DFT results

Br/4H-SiC(11-20) at 1.9 Br per nm², starting from the bare surface, 1.07 nm² slab cell / r²SCAN+rVV10 (remark: from a provisional projection) / pre-modification mean ICOHP of the back bonds to Si that survive, at surface C that becomes bonded to 1 added Br -8.53 eV / bond-averaged ICOHP for intact back bonds from surface C with 1 added Br to neighboring Si, after modification -7.07 eV
Cl adsorbed on clean Si(111)-2×2 (adatom and rest-atom structure), 5.2 atoms/nm², 1.53 nm² slab cell / r²SCAN+rVV10 (remark: a rebuilt layer, which a real surface needn't reach; from a provisional projection) / mean ICOHP of the intact Si–Si back bonds before modification, for surface Si bonded to 1 Cl of the added atoms -5.12 eV / mean ICOHP of the intact Si–Si back bonds after modification, for surface Si bonded to 1 added Cl -5.39 eV